DFT results

DFT-r2SCAN gives CHf3N2 (space group P-3m1, no. 164) (remark: doubtful: two programs disagree under PBEsol) an energy of formation of -1.7 eV/atom.